1. the reactant complex of the gas-phase protolysis Ir(MeCp)(cod) + HI → Ir(cod)I + MeCpH, singlet; MeCpH: 1-methylcyclopentadiene, cod: 1,5-cyclooctadiene: PBE0-D3(BJ)//ωB97X-D3(BJ) (remark: not checked against measurements) relative enthalpy at 298 K (vs. separated reactants) -33.0 kJ mol⁻¹
2. HfCl4 on the bare (11-20) face of 4H-SiC, coverage 0.93 per nm², intact: ωB97M-V//r2SCAN+rVV10 (remark: the same calculation in r2SCAN+rVV10 missed its lab check) electronic adsorption energy ΔE_ads, exothermic negative -3.21 eV
3. O-precovered Ru(0001) (0.25 ML, hcp sites, 2×2), surface Ru atom (bonded to H, O and 9 Ru; 1.1 Å below the adsorbate-free surface's top heavy atom; one of 2 alike) beside reacted SiHCl3 (split into Cl2Si (on O and Ru), H (on Ru) and Cl (on Ru)), coverage 0.99 per nm²: RPBE ΔSCF on r2SCAN+rVV10 geometries (remark: its lab check passed, but had no case like this; other products may be lower) binding energy of the Ru 3d5/2 photoemission line (zero at the Fermi level, calibrated using one measured line) 280.03 eV, Ru 3d5/2 BE shift from the substrate signal 0.03 eV
4. CuBi (Pmma, #51), r2SCAN structure, axes b < a < c: HSE06 + Boltzmann transport with a constant mean free path (remark: the same calculation in r2SCAN missed its lab check; without dispersion, so weakly bound layers or chains may lie too far apart; so anisotropic that a polycrystal's value can lie far from the mean) apparent carrier concentration from the magnitude of the mean Hall coefficient at 295 K 4.85 ×10²² cm⁻³, μ_H/λ at 295 K (mean free path λ in nm) 0.671 cm²/(V s)
5. gaseous CF3OCH3⁺, doublet, cation of: methyl trifluoromethyl ether: ωB97X-D3(BJ) shortest C–H bond length 1.088 angstrom, max. C-H bond distance 1.120 angstrom, shortest C–O bond length 1.364 angstrom, max. C-O bond distance 1.523 angstrom, shortest C–F bond length 1.285 angstrom, max. C-F bond distance 1.300 angstrom
6. reaction of surface-bound TiCl4 with one hydrogen adatom to yield TiCl3 and HCl, both adsorbed, on the Si-terminated (210) face of TiSi (b axis shortest, a axis longest): rev-vdW-DF2 d_TS(Ti-Cl), breaking bond 3.39 angstrom, TS Cl···H distance (bond formation) 1.42 angstrom, absolute value of the transition-state imaginary frequency, frozen slab 92 cm-1, total net Bader charge of the adsorbed species in the TS geometry -0.67 e, ZPE difference between transition state and initial state -0.06 eV
7. free-standing (011) slab of monoclinic (P21/c) HfO2 with 8 cation layers, with 5 H2O taken up on each face per 37 Å² cell: one-shot HSE06 on r2SCAN+rVV10 orbitals and geometries (remark: not checked against measurements) E_rel w.r.t. monoclinic P21/c bulk and H2O(g) at 0 K -178.3 meV per cation
8. interstitial H in amorphous Ga-Zn oxide (Ga:Zn = 1:2), 156-atom sample no. 5: r2SCAN (remark: a learned potential made the glass; not checked against measurements; the RPA puts such levels lower in energy) charge transition level ε(+1/-1) below the CBM using the lowest-energy site of each charge state (-1 state restricted to the hydride) -0.36 eV, E_c − E(+1/-1), lowest-energy site for each charge state -0.28 eV
9. Σ19 (116)[1-10] symmetric tilt grain boundary in CsCl-type RhAl: r2SCAN + Landauer transport (remark: this method missed its lab check on pure metals' clean boundaries; may not be converged) specific resistance 2.36 fΩ m², average reflection probability R 52.1 %, Landauer conductance per unit cross-sectional area 0.2203 ×10¹⁵ S/m²
10. H2(ad) on an Ir(111) slab preloaded with 1.9 acac ligands per nm², 1.61 nm² cell, acac: acetylacetonate: rev-vdW-DF2 (remark: an adsorbed state may be short-lived) Bader charge on the adsorbate (net) -0.01 e, ΔWF on adsorption 0.00 eV, highest harmonic vibrational frequency of the adsorbate 4212 cm-1
11. C2H4/H/Si0.5Ge0.5(100)-(2×1) with 1 ML H, i.e. one H per surface dimer atom, coverage 0.82 per nm², reacted: C2H5 (with H from the surface, on Si): r2SCAN+rVV10 (remark: not checked against measurements; one random arrangement of the alloy; other products may be lower) ΔE_ads, reactive, from the gas phase (exothermic < 0) -1.64 eV
12. one Zn atom on free-standing monolayer h-BN with a 21.8° tilt boundary of pentagons and heptagons, with N-N bonds, where it lands from below: r2SCAN+rVV10 (remark: this method missed its lab check) z coordinate relative to the sheet's mid-plane -3.17 angstrom
13. zinc-blende GaP (F-43m), interstitial P, charge 0, spin 1/2, about Cs symmetry, nucleus: P with 1 P at 2.10 Å and 1 Ga at 2.24 Å, part of the defect and with the most spin: HSE06 Voronoi spin population of the atom 0.545 electrons, spin-up minus spin-down s occupation in the atom's PAW sphere 0.009 electrons, p-projected spin magnetization within the atom's PAW sphere 0.293 electrons, integrated d spin density inside the atomic PAW sphere 0.002 electrons
14. isolated neutral As–Y atom pair, lowest electronic state found: scalar-relativistic r2SCAN E(next) − E(lowest) for the electron configurations found at R = 1.2 Å 0.54 eV, E(next) − E(lowest) for the electron configurations found at R = 1.3 Å 0.87 eV, E(next) − E(lowest) for the electron configurations found at R = 1.4 Å 0.42 eV, E(next) − E(lowest) for the electron configurations found at R = 1.5 Å 0.28 eV, E(next) − E(lowest) for the electron configurations found at R = 1.6 Å 1 eV, E(next) − E(lowest) for the electron configurations found at R = 1.8 Å 0.04 eV
15. germanium (100) surface, initially bare with p(2×2) buckled dimers, after adsorption of 3.1 × 10¹⁴ HBr molecules/cm², 1.28 nm² cell: HSE06//r2SCAN+rVV10 (remark: r2SCAN+rVV10 missed its lab check on level shifts) change in the vacuum level from the unmodified surface, with potentials aligned deep in the slab 0.83 eV
16. low-density amorphous structure of InGaZnO4 at 4.75 grams per cubic centimetre, O atom (neighbours Ga at 1.81 Å (which has 4 O), Ga at 1.89 Å (4 O), Zn at 2.04 Å (4 O)), defect-free, quenched sample 4: r2SCAN (remark: not checked against measurements; a learned potential made the glass) initial-state O 1s core-level binding energy shift relative to the O average in the defect-free film -0.35 eV
17. monoclinic ZrO2, rhodium substituting for zirconium (Rh_Zr), charge -1, atom: Zr with 7 O at 2.06 to 2.30 Å, 3.6 Å from the defect: r2SCAN ground-state partial charge on zirconium from Bader analysis 2.65 e, defect-induced change in the Bader charge on zirconium -0.01 e
18. wurtzite GaN with Sr on 12.5% of the cation sites and Hf on 12.5% of the cation sites, stress-free, one quasi-random Ga36Sr6Hf6N48 cell: r2SCAN (remark: not checked against measurements) a lattice parameter 3.338 angstrom, cell length c 5.326 angstrom
19. reaction Co(EtCp)2* → Co(cyclo[C(CHCH3)CHCHCHCH])(EtCp)* + H* on Al/Co-terminated CoAl(110) precovered with 1.9 CH3CH(CH2)CH3 per nm², 1.6 nm² cell: optB88-vdW//rev-vdW-DF2 (remark: the same calculation in rev-vdW-DF2 missed its lab check on clean surfaces' barriers; the program warned about an electronic state) activation barrier relative to the adsorbed reactant 0.88 eV, change in apparent activation energy relative to the clean surface, both measured from the gas phase 0.24 eV
20. Au (Fm-3m), free-standing 1.56 nm diameter [100] nanowire, 45 atoms per repeat: r2SCAN (remark: this method missed its lab check on elements' work functions) work function Φ 5.01 eV
21. monolayer of MoS2, then modified (added O: 0.7 per nm²), recoil ejection of O from the surface, kick along the outward normal to the O atom, which has 1 O-S bond to the surface and is outermost, 1.40 nm² cell at 0 K: PBEsol on r2SCAN geometries (remark: not checked against measurements) energy required to fully detach neutral O without re-optimisation of any atomic positions 4.05 eV
22. NH* + O* → OH* + N* on the mixed aluminum–iridium-terminated (110) surface of IrAl: harmonic transition-state theory on optB88-vdW//rev-vdW-DF2 (remark: the same calculation in rev-vdW-DF2 missed its lab check on barriers) common logarithm of the rate constant of the forward reaction in s⁻¹ per site, at 200 °C and unit coverages -3.9, common logarithm of the rate constant of the forward reaction in s⁻¹ per site, at 300 °C and unit coverages -1.0, common logarithm of the rate constant of the forward reaction in s⁻¹ per site, at 400 °C and unit coverages 1.1, log₁₀(k_−1/s⁻¹), reverse step, per site with θ = 1 for each reacting adsorbate, T = 300 °C 5.8
23. amorphous Al2O3 with 7.2 OH/nm², tricarbonyl(cycloheptatriene)molybdenum adsorbed on a full inhibitor layer of bis(dimethylamino)dimethylsilane (bound by SiMe2(NMe2)2 + H* → SiC4H12N* + C2H7N; 1.8 per nm²), 1.11 nm² cell: transition-state theory on ωB97M-V//r2SCAN+rVV10 (remark: not checked against measurements; one patch of a glass that a learned potential made; the slab has a lower form; with estimated vibrations) Arrhenius activation energy of molecular desorption at 250 °C 0.63 eV, log10 k_des (k_des in s⁻¹) for desorption of the intact molecule at 150 °C 10.4, log10 k_des (k_des in s⁻¹) for desorption of the intact molecule at 250 °C 11.9, log10 k_des (k_des in s⁻¹) for desorption of the intact molecule at 350 °C 12.8
24. GaN, complex formed by hydrogen in an interstitial position and iron substituting for gallium (H_i–Fe_Ga), charge 0, spin 2, about Cs symmetry, nucleus: Ga with 4 N at 1.93 to 1.95 Å, 3.24 Å from the atom with the most spin, mean of 2 alike: PBEsol on HSE06 geometries (remark: the isotropic part lacks core polarization) isotropic hf interaction constant a of ⁶⁹Ga 17.3 MHz, ⁶⁹Ga anisotropic hyperfine parameter b (A∥ = a + 2b) 1.52 MHz